PBEsol run on trigonal CsLiNiF6 [#149] (remark: without LO-TO splitting) finished: maximum zone-center phonon frequency (no LO-TO splitting) = 640 cm⁻¹